First-principles data

Formula; Case; Functional; Hole effective mass (harmonic mean over directions) [m₀]
SrO; sheet; GGA-PBEsol; 0.585